Simulation summary

[DFT (PBE)] Li₃AgCl₃Br (1 0 0) in I4mm, film 5.2 angstroms in thickness: EA = 3.12 eV